Task: estimate the DFT-PBEsol result for cubic GaV4S8.
Answer: net moment 0.33 μB per atom
Experimentally, it has a saturation moment per atom of 0.062 μB.

Task: estimate the Stillinger-Weber (force field) result for CdHgSTe in R3m (remark: without LO-TO splitting).
Answer: top optical phonon 328 cm⁻¹

Q: What does DFT (LDA) give for a gallium(III) antimonide-I(110) slab (17.1 Å thick layer)?
A: The surface energy is 0.66 J/m².

Q: What does DFT-PBE give for a B2 AlPt(110) slab (15.3 Å thick layer)?
A: The surface energy is 0.97 J/m².

Task: estimate the PBE+D3(BJ) result for a two-dimensional (2D) nanosheet of 1T-platinum(IV) selenide (1 ML).
Answer: cleavage energy 0.65 J/m²

Task: estimate the PBE+rVV10L result for AlZr4ScN2 in P-6m2, No. 187.
Answer: density of states within about 0.4 eV of the Fermi level 0.681 states/eV per atom

Task: estimate the DFT-PBEsol result for an ordered Ta0.5Nb0.5C(11-20) slab in P-6m2, No. 187 (11.0 Å thick layer) (remark: doubtful: it includes the strain energy of another functional's geometry).
Answer: surface energy 2.47 J/m²

Q: What does optB88-vdW give for 4H-SiC in P63mc?
A: The computed widest gap near the Fermi level is 2.382 eV and the computed gap between filled and empty levels is 2.382 eV.
In experiments on it, the band gap is 3.26 eV (4H, indirect).

Q: What does DFT-PBEsol give for Al4GaAs3Sb2 in R3m, No. 160?
A: The lowest optical phonon at the zone centre (negative if imaginary) is 38.52 cm⁻¹.

Task: estimate the DFT-PBEsol result for the (110) surface of B2 ScCd in Pm-3m (12.3 Å film).
Answer: surface energy 1.28 J/m²

Task: estimate the PET-MAD-S 1.6 (machine-learned potential) result for neutral Nb on the Ta site (site 1 of 2) in ordered Ta0.75Nb0.25C in Pmmm, No. 47 (supercell size: 32 atoms, reference: pure elements).
Answer: defect formation energy 0.03 eV

Task: estimate the PET-MAD-S 1.6 (machine-learned potential) result for a neutral C vacancy defect (site 2 of 4) in SnSi5C4Ge2 in P1, No. 1 (supercell size: 24 atoms, reference: pure elements).
Answer: defect formation energy 2.44 eV

Task: estimate the DFT-r2SCAN result for a neutral Al vacancy defect in GaAlO3 in R3c, No. 161 (supercell size: 40 atoms).
Answer: mean outward shift of the defect site's first shell of neighbours 0.172 Å and largest shift of a host atom 0.340 Å

Task: estimate the PET-OMat-S (machine-learned potential) result for NiPtCu6 in P-6m2, No. 187.
Answer: energy of formation -0.04 eV per atom

Task: estimate the HSE06@PBE result for a two-dimensional (2D) nanosheet of Ag2ReCl6 in R-3, No. 148 (2 layers thick).
Answer: electron affinity 4.76 eV

Task: estimate the DFT-PBEsol result for the (100) surface of CaCdF4 in C2/m (6.2 Å film).
Answer: surface energy 0.40 J/m²